Ga9NAs8 [No. 157], +2.4% (10-10) biaxial strain, out-of-plane dimension fixed | r2SCAN meta-GGA (remark: doubtful: differences from other cells or methods may come from unequal k-meshes, smearings or other settings; without LO-TO splitting) | top optical phonon: 441 cm⁻¹
YBiO2Se [No. 63] | MACE-MPA-0 (machine-learned potential) | volume: 18.6 Å³ per atom
SrMnIrP2 [I-4m2] | PBEsol+DMFT | largest lasting moment of a d shell in the paramagnet: 0.576 μB | largest instantaneous moment of a d shell: 2.004 μB | mass enhancement of the quasiparticles: 1.454
KMg4SbBi2 [P4/mmm] | r2SCAN meta-GGA | mean electron mass: 0.40 electron masses
V2In [I4/mmm] | r2SCAN meta-GGA | volume: 15.9 Å³ per atom
TiCu5 [No. 65] | DFT (PBEsol) | volume: 12.2 Å³ per atom
Al6P2As3Sb [No. 25] | r2SCAN meta-GGA | density: 3.426 g/cm³ | mean distance to the nearest neighbour: 2.429 Å | lattice constant a: 4.025 Å | lattice constant b: 12.10 Å | lattice constant c: 5.674 Å | mean distance from the Al site to its 4 nearest neighbours: 2.467 Å
NbRhSb [No. 216] | DFT (PBEsol) | net moment: 0.22 μB per atom
BaScHg2Al2 [No. 164] | SevenNet-l3i5 (machine-learned potential) (remark: without LO-TO splitting) | top optical phonon: 215 cm⁻¹
YLu2F3Br6 [C2/m], +1% uniaxial strain along [001] | PET-OMAD-S+D3(BJ) (machine-learned potential) | volume: 26.1 Å³ per atom
Na5CuO4 [C2/m] | r²SCAN-L (remark: doubtful) | hole mass (harmonic mean over directions): 7.965 m_e
Ag2ZnSiO4 [No. 7], +0.5% uniaxial deformation along [001] | SG4 | energy relative to the unstrained cell: 0.032 meV/atom | uniaxial stress, positive in tension: 0.161 GPa
V2Te [No. 129] | r²SCAN+D3(BJ) | energy of formation: -0.18 eV per atom
Ga2TaNbO8 [No. 8] | DFT-LDA (remark: doubtful) | hole mass (harmonic mean over directions): 2.872 m_e
Pd5Ge2Si3 [No. 123] | r²SCAN+rVV10 | density of states within about 0.2 eV of the Fermi level: 0.406 states/eV per atom
Ag3NiCu2Sn2 [No. 38] | DFT (PBEsol) | density: 9.798 g/cm³ | mean distance to the nearest neighbour: 2.734 Å | lattice constant a: 4.493 Å | lattice constant b: 5.648 Å | lattice constant c: 9.976 Å | mean distance from the Ni site to its 12 nearest neighbours: 2.816 Å
AgMg2Ga [No. 160] | r2SCAN meta-GGA (remark: without LO-TO splitting) | top optical phonon: 258 cm⁻¹
Mg3Sc2Ru [No. 123] | MACE-MPA-0 (machine-learned potential) | energy of formation: -0.27 eV per atom
In2GaBSbP3 [No. 25] | PET-OMAD-S (machine-learned potential) | energy of formation: -0.05 eV per atom
Cd3Hg2SSe4 [No. 160] | SevenNet-l3i5 (machine-learned potential) | energy of formation: -0.46 eV per atom
W2Al [P-3m1] | DFT-LDA | lowest optical phonon at the zone centre (negative if imaginary): 155.4 cm⁻¹
MgV2O6 [No. 12], (001)-plane biaxial strain: -0.8% | LAK (remark: doubtful: this method may have relaxed the cell to another structure than the given one) | calculated smallest direct gap: 3.220 eV
SrCaSn2O6 [No. 38] | MACE-MPA-0 (machine-learned potential) | energy of formation: -2.34 eV per atom
Nb4V2Mo3 [No. 164] | MACE-MPA-0 (machine-learned potential) | volume: 16.4 Å³ per atom